DFT results

We ran rev-vdW-DF2 on the Nb_Ni defect 4.2 Å beneath the Al/Ni-terminated (110) surface of NiAl and found that its z(Nb) − z(top atoms of clean surface) is -4.06 Å, its Nb off-centering distance is 0.10 Å, its shortest Nb–Al distance is 2.60 Å, its shortest Nb–Ni distance is 2.84 Å, its Bader charge on Nb is -0.96 e and its maximum host-atom displacement is 0.23 Å.
We ran rev-vdW-DF2 on substitutional Nb on the Si site 3.5 Å below the Ni-terminated δ-Ni2Si(100) surface (axes b < a < c) (remark: metastable, as a structure with a displaced host atom lies lower) and found that its z(Nb) − z(top atoms of clean surface) is -3.68 Å, its Nb off-centering distance is 0.17 Å, its shortest Nb–Ni distance is 2.44 Å, its Bader charge on Nb is 1.13 e and its maximum host-atom displacement is 0.30 Å.
When the (112) slab of tetragonal WSi2 with one Nb atom substituted at the W site 1.2 Å below its Si-terminated surface is calculated with rev-vdW-DF2, the z(Nb) − z(top atoms of clean surface) is -1.09 Å, the Nb off-centering distance is 0.12 Å, the shortest Nb–Si distance is 2.57 Å, the shortest Nb–W distance is 3.25 Å, the Bader charge on Nb is 0.76 e and the maximum host-atom displacement is 0.19 Å.
We ran rev-vdW-DF2 on substitutional Nb on one Si site 3.1 Å below the Si-terminated PtSi(011) surface (axes b < a < c, Nb relaxes off the site) and found that its z(Nb) − z(top atoms of clean surface) is -2.34 Å, its Nb off-centering distance is 0.87 Å, its shortest Nb–Si distance is 2.58 Å, its shortest Nb–Pt distance is 2.61 Å, its Bader charge on Nb is 1.32 e and its maximum host-atom displacement is 1.12 Å.
When the Rh(110) slab with a single Nb-for-Rh substitution at 5.2 Å depth is calculated with rev-vdW-DF2, the z(Nb) − z(top atoms of clean surface) is -5.24 Å, the Nb off-centering distance is 0.01 Å, the shortest Nb–Rh distance is 2.67 Å, the Bader charge on Nb is 1.40 e and the maximum host-atom displacement is 0.07 Å.
When niobium replacing one host atom in the outermost plane of the ruthenium (0001) surface is calculated with rev-vdW-DF2, the z(Nb) − z(top atoms of clean surface) is 0.13 Å, the Nb off-centering distance is 0.13 Å, the shortest Nb–Ru distance is 2.67 Å, the Bader charge on Nb is 1.05 e and the maximum host-atom displacement is 0.04 Å.